First-principles data

Au7Ag2 [P-31m] was studied in EAM (force field), where its second-order elastic constant C44 equals 26.49 GPa, its ν (Hill average) equals 0.406, its polycrystalline longitudinal sound velocity equals 3.335 km s⁻¹, its isotropic aggregate V_S equals 1.326 km s⁻¹ and its θ_D from the mean sound velocity equals 174.5 K.
Cu₃AsS₄ [Fmm2] was studied in WC, where its average DOS within approximately ±0.4 eV of the Fermi level equals 0.209 states/eV per atom.
Fe₄PdNi₇ [P1̄] was studied in WC (remark: doubtful: it includes the strain energy of another functional's geometry), where its formation enthalpy equals -0.02 eV per atom.
Within r²SCAN, a (112̄0)-oriented MgYPt₄Al₂ surface [R3̄m] (4.3-Å-thick slab) is found to have an average nearest-neighbor distance ⟨d_NN⟩ of 2.538 angstrom, a separation of the film's two opposite outermost atomic planes of 2.690 angstrom and a separation of the closest pair of atoms of 2.477 angstrom.
Within SevenNet-0 (machine-learned potential), Ga₂AlP₃ [F222] is found to have a volume per atom of 16.5 Å³/atom.
Within r²SCAN, a Hg dopant on an In site (12-fold site) in LaFeIn₅ [P4/mmm] (1 in every 20 substituted) (remark: not the ground state) is found to have a lattice parameter a of 4.702 angstrom, a unit cell dimension c of 7.716 angstrom, an average distance from the dopant site to its 12 nearest neighbors of 3.343 angstrom and a relative change in volume per atom of -0.130 %.
Within LDA, a Cu dopant on an Ag site (12-fold site) in Sr₂Pt₅Ag₅ [Pmmm] (1 in every 10 substituted) (remark: doubtful: it includes the strain energy of another functional's geometry) is found to have a ΔE_sub of 0.02 eV.
Within HISS, the (001) surface of Ca2SiO4 [C2/c] (5.9 Å film) is found to have a calculated band-gap energy of 6.18 eV.
Ag₅Cu₄ [Fmmm] was studied in MEAM (force field), where its second-order elastic constant C44 equals 60.22 GPa, its ν (Hill average) equals 0.339, its polycrystalline longitudinal sound velocity equals 4.246 km s⁻¹, its isotropic aggregate V_S equals 2.095 km s⁻¹ and its θ_D from the mean sound velocity equals 286.7 K.
The (11-20) surface of InAl3P2Sb2 [P3m1] (6.3 Å film) was studied in LDA, where its conduction band minimum below the vacuum level equals 4.66 eV.
HNiOF [R3m] was studied in HSE06, where its calculated largest eigenvalue gap in the neighborhood of the Fermi level equals 5.274 eV, its calculated gap between the highest occupied and lowest unoccupied levels equals 5.274 eV and its highest spin moment of any atom equals 1.742 μB.
a (010)-oriented Au₂GaSn₂ surface [Cmc2₁] (13.0-Å-thick slab) was studied in r2SCAN+SOC, where its vacuum work function equals 4.27 eV.